non-crystalline SiO₂ with 4.1 surface OH groups per square nanometer, reaction O-H* + NiCp2 → O-Ni(C5H5)* + CpH (NiCp2 = bis(cyclopentadienyl)nickel), 1.45 nm² cell; rev-vdW-DF2//r2SCAN+rVV10 (remark: r2SCAN+rVV10 missed its lab check on barriers; one patch of a glass that a learned potential made; the adsorbed and transition states count from slightly different forms of the surface; the reference surface relaxed to a lower form; the slab has a lower form); activation barrier from the adsorbed state: 1.05 eV
Si(100)-(2×1), with one H on each dimer atom, carrying the product of Ru(chd)(CO)3 → Ru(chd)(CO)2* + CO, H2 adsorbed, 1.18 nm² cell; r2SCAN+rVV10 (remark: not checked against measurements); molecular E_ads, negative for exothermic adsorption: -0.06 eV
amorphous HfO₂ bearing 6.7 fluorine atoms per square nanometer, reaction [C6H6N]H* + Ru(EtCp)2 → [C6H6N]Ru(EtCp)* + EtCpH (Ru(EtCp)2 = bis(ethylcyclopentadienyl)ruthenium) at a full inhibitor layer of aniline (bound by aniline → aniline*; 3.3 per nm²), 1.19 nm² cell, gas at 10 Pa; transition-state theory on HSE06-D3(BJ)//r2SCAN+rVV10 (remark: not checked against measurements; a higher saddle may lie on the way; a spectator ligand has slipped on or left its metal; one patch of a glass that a learned potential made; the slab has a lower form; with estimated vibrations); log10 of the site-normalized net reaction rate in s⁻¹ at 150 °C, with competing channels neglected: -47.5; log10 of the site-normalized net reaction rate in s⁻¹ at 250 °C, with competing channels neglected: -38.6; log10 of the site-normalized net reaction rate in s⁻¹ at 350 °C, with competing channels neglected: -32.6
non-crystalline Al₂O₃ with 7.2 surface OH groups per square nanometer, reaction C4H10O3P* + H2O → BuPO3H2 + OH* at a full inhibitor layer of butylphosphonic acid (bound by BuPO3H2 + OH* → PC4H10O3* + H2O; 5.4 per nm²), 1.11 nm² cell; HSE06-D3(BJ)//r2SCAN+rVV10 (remark: r2SCAN+rVV10 missed its lab check on layers' densities and losses; one patch of a glass that a learned potential made; the reference surface relaxed to a lower form; the slab has a lower form); activation barrier from the adsorbed state: 1.03 eV; TS energy relative to separated reactants: 0.69 eV
bare Cu(111), reaction Ru(EtCp)2 → C14H17Ru* + H* (by C-H scission; Ru(EtCp)2 = bis(ethylcyclopentadienyl)ruthenium) at a full inhibitor layer of butyltrihydroxysilane (bound by Si(nBu)(OH)3 → SiC4H11O3* + ½ H2; 5.4 per nm²), 1.48 nm² cell, gas at 10 Pa; transition-state theory on r2SCAN+rVV10 (remark: not checked against measurements; a surface atom is drawn up, over an unknown barrier; from a constrained structure, not a true saddle; the final products' energy is unknown; the reference layer relaxed to a lower form; with estimated vibrations); log10 of the site-normalized net reaction rate in s⁻¹ at 150 °C, with competing channels neglected: -41.2; log10 of the site-normalized net reaction rate in s⁻¹ at 250 °C, with competing channels neglected: -33.4; log10 of the site-normalized net reaction rate in s⁻¹ at 350 °C, with competing channels neglected: -28.1
clean (0001) facet of Ru, reaction Hf(NMe2)4 → Hf(NMe2)3* + NMe2* (Hf(NMe2)4 = tetrakis(dimethylamido)hafnium) at a full inhibitor layer of CF3C2H4SH (bound by CF3C2H4SH → C3H4SF3* + ½ H2; 5.7 per nm²), 1.57 nm² cell; r2SCAN+rVV10 (remark: not checked against measurements; a surface atom is drawn up, over an unknown barrier; from a constrained structure, not a true saddle; the inhibitors move aside, over an unknown barrier); TS energy relative to separated reactants: 6.59 eV; activation barrier from the adsorbed state: 7.12 eV; ΔE‡ shift of the TS level by the inhibitor (inhibited − uninhibited, best site on each): 9.78 eV
amorphous TiO2 with 4.1 OH per nm², carrying the product of O-H* + Ru(chd)(CO)3 → O-Ru(CO)3(chd·H)*, reaction Ru(CO)3(chd·H)* + H2 → RuH(CO)3(chd·H)* + H* (with that H on an atom that held the fragment), 1.46 nm² cell, gas at 10 Pa; transition-state theory on optB88-vdW//r2SCAN+rVV10 (remark: not checked against measurements; one patch of a glass that a learned potential made; the saddle may be that of another motion; with estimated vibrations); lg(k/s⁻¹) for the reaction starting from the adsorbed state, 250 °C: 0.4
clean TiN(100), reaction RuCpEt(CO)2 → Ru(C5H5)Et(CO)* + CO* (RuCpEt(CO)2 = dicarbonyl(cyclopentadienyl)(ethyl)ruthenium) at a full inhibitor layer of butanethiol (bound by BuSH → C4H9S* + ½ H2; 5.6 per nm²), 1.78 nm² cell, gas at 10 Pa; transition-state theory on optB88-vdW//r2SCAN+rVV10 (remark: not checked against measurements; a structure isn't fully relaxed; from a constrained structure, not a true saddle; its electronic state is in doubt; other bonds change too; the final products' energy is unknown; the reference layer relaxed to a lower form; with estimated vibrations); log10 of the site-normalized net reaction rate in s⁻¹ at 150 °C, with competing channels neglected: -63.6; log10 of the site-normalized net reaction rate in s⁻¹ at 250 °C, with competing channels neglected: -51.9; log10 of the site-normalized net reaction rate in s⁻¹ at 350 °C, with competing channels neglected: -43.8
clean (001) surface of C54-type TiSi₂, H2O adsorbed on a full inhibitor layer of butanethiol (bound by BuSH → C4H9S* + H*; 5.1 per nm²), 1.57 nm² cell; optB88-vdW//r2SCAN+rVV10 (remark: r2SCAN+rVV10 missed its lab check on layers' densities and losses; the slab has a lower form); molecular E_ads, negative for exothermic adsorption: -0.23 eV
clean (110) facet of Mo, reaction Ta(NtBu)(NMe2)3 → C10H26N4Ta* + H* (by C-H scission; Ta(NtBu)(NMe2)3 = (tert-butylimido)tris(dimethylamido)tantalum) at a full inhibitor layer of butanethiol (bound by BuSH → C4H9S* + ½ H2; 5.9 per nm²), less one molecule per cell,, 1.54 nm² cell, gas at 10 Pa; transition-state theory on r2SCAN+rVV10 (remark: not checked against measurements; from a constrained structure, not a true saddle; its electronic state is in doubt; with estimated vibrations); Arrhenius activation energy of the surface reaction starting from the adsorbed state at 250 °C: 3.11 eV; log10 of the prefactor of the reaction from the adsorbed state in s⁻¹ at 250 °C: 9.7; lg(k/s⁻¹) for the reaction starting from the adsorbed state, 250 °C: -20.3
disordered RuO2 layer on Ru(0001), with 3.8 OH per nm² (a model of ruthenium's native oxide), H2O adsorbed on a full inhibitor layer of acetylacetone (enol) (bound by Hacac + OH* → C5H7O2* + H2O; 2.5 per nm²), 1.57 nm² cell, gas at 10 Pa; transition-state theory on rev-vdW-DF2//r2SCAN+rVV10 (remark: r2SCAN+rVV10 missed its lab check on layers' densities and losses; its electronic state is in doubt; one patch of a glass that a learned potential made); log10 of the equilibrium fractional coverage by the intact molecule at 250 °C, ignoring reactions: -3.6
(2×1)-reconstructed Si₀.₅Ge₀.₅(100) with each dimer atom capped by one Cl, GeCl4 adsorbed, 1.22 nm² cell; ωB97M-V//r2SCAN+rVV10 (remark: not checked against measurements; one random arrangement of the alloy); molecular E_ads, negative for exothermic adsorption: -0.34 eV
clean (0001) facet of Co, dichlorobis(cyclopentadienyl)hafnium adsorbed, 0.84 nm² cell; RPBE//r2SCAN+rVV10 (remark: not checked against measurements; crowded by its periodic images; the adsorbed molecule has a nearly broken bond); molecular E_ads, negative for exothermic adsorption: 1.33 eV
clean (111) facet of Ir, reaction HfCl4 → HfCl3* + Cl* at a full inhibitor layer of (dimethylamino)trimethylsilane (bound by SiMe3(NMe2) → SiC5H14N* + ½ H2; 1.9 per nm²), less one molecule per cell,, 1.59 nm² cell, gas at 10 Pa; transition-state theory on r2SCAN+rVV10 (remark: not checked against measurements; with estimated vibrations); Arrhenius activation energy of the surface reaction starting from the adsorbed state at 250 °C: 0.54 eV; log10 of the prefactor of the reaction from the adsorbed state in s⁻¹ at 250 °C: 13.1; lg(k/s⁻¹) for the reaction starting from the adsorbed state, 250 °C: 7.9; log10(k_rev/s⁻¹) at 250 °C: 10.7; lg(rf / s⁻¹) per site, reverse reaction excluded, T = 250 °C: 4.1
clean (110) facet of W, reaction HfCp2Cl2 → C10H9Cl2Hf* + H* (by C-H scission; HfCp2Cl2 = dichlorobis(cyclopentadienyl)hafnium) at a full inhibitor layer of butanethiol (bound by BuSH → C4H9S* + ½ H2; 6.1 per nm²), 1.48 nm² cell, gas at 10 Pa; transition-state theory on optB88-vdW//r2SCAN+rVV10 (remark: not checked against measurements; from a constrained structure, not a true saddle; the final products' energy is unknown; the inhibitors move aside, over an unknown barrier; with estimated vibrations); log10 of the site-normalized net reaction rate in s⁻¹ at 150 °C, with competing channels neglected: -82.0; log10 of the site-normalized net reaction rate in s⁻¹ at 250 °C, with competing channels neglected: -66.7; log10 of the site-normalized net reaction rate in s⁻¹ at 350 °C, with competing channels neglected: -56.3
clean (111) facet of Pt, tetrakis(dimethylamido)hafnium adsorbed on a full inhibitor layer of pyridine (bound by pyridine → C5H4N* + ½ H2; 4.2 per nm²), 1.67 nm² cell; r2SCAN+rVV10; minimum interatomic distance between Hf of the adsorbed molecule and H of the inhibitor layer: 3.09 Å; height of the precursor Hf atom above the topmost heavy atom of the undisturbed layer: 3.5 Å; total Bader charge of the adsorbed molecule: 0.02 e
hydroxylated monoclinic ZrO₂ (1̄11) surface with a bridging OH density of 4.5 nm⁻², reaction O-[C4H12NSi]* + MoO2Cl2 → O-MoOCl2(O[C4H12NSi])* at a full inhibitor layer of bis(dimethylamino)dimethylsilane (bound by SiMe2(NMe2)2 + H* → SiC4H12N* + C2H7N; 2.3 per nm²), 1.33 nm² cell, gas at 10 Pa; transition-state theory on HSE06-D3(BJ)//r2SCAN+rVV10 (remark: not checked against measurements; from a constrained structure, not a true saddle; the reference layer relaxed to a lower form; the top may be a constrained point on the way into the layer; with estimated vibrations); lg(k/s⁻¹) for the reaction starting from the adsorbed state, 400 °C: -0.8
amorphous Si₃N₄ with F and NH surface densities of 4.3 and 4.3 nm⁻², respectively, reaction N-H* + Ru(dmbd)(CO)3 → N-Ru(CO)3(dmbd·H)* (Ru(dmbd)(CO)3 = tricarbonyl(2,3-dimethylbutadiene)ruthenium), 1.16 nm² cell; optB88-vdW//r2SCAN+rVV10 (remark: r2SCAN+rVV10 missed its lab check on barriers; its edge-sharing tetrahedra may be unusually reactive; one patch of a glass that a learned potential made; the slab has a lower form); activation barrier from the adsorbed state: 1.92 eV; TS energy relative to separated reactants: 0.96 eV
(0001)-oriented hexagonal La₂O₃ with a hydroxyl-terminated surface carrying 10.0 OH sites per nm², HfCl4 adsorbed on a full inhibitor layer of butanethiol (bound by BuSH + OH* → C4H9S* + H2O; 5.8 per nm²), less one molecule per cell,, 1.20 nm² cell; rev-vdW-DF2//r2SCAN+rVV10 (remark: not checked against measurements; the slab has a lower form; the surface has many forms, and lower ones may exist); molecular E_ads, negative for exothermic adsorption: -0.49 eV
wurtzite CoO(0001) with 5.7 bridging OH per nm² (a model of native cobalt oxide), HfCl4 adsorbed on a full inhibitor layer of 3-hexyne (bound by hexyne + H* → C6H11*; 2.8 per nm²), less one molecule per cell,, 1.40 nm² cell; transition-state theory on r2SCAN+rVV10 (remark: not checked against measurements; with estimated vibrations); Arrhenius Ea for molecular desorption at 250 °C: 3.02 eV; log10(ν_des / s⁻¹) for desorption of the intact molecule at 250 °C: 17.9; log10(k_des/s⁻¹) for molecular desorption at 150 °C: -18.0; log10(k_des/s⁻¹) for molecular desorption at 250 °C: -11.1; log10(k_des/s⁻¹) for molecular desorption at 350 °C: -6.5
amorphous WO₃ with 4.1 OH/nm² (model of the native oxide on W), reaction O-[C5H13O2Si]* + MoO2Cl2 → O-MoO2Cl* + [C5H13O2Si]Cl at a full inhibitor layer of trimethoxy(propyl)silane (bound by Si(nPr)(OMe)3 + H* → SiC5H13O2* + CH4O; 2.0 per nm²), 1.46 nm² cell; r2SCAN+rVV10 (remark: not checked against measurements; an unconfirmed saddle; one patch of a glass that a learned potential made); TS energy relative to separated reactants: 0.96 eV; activation barrier from the adsorbed state: 1.68 eV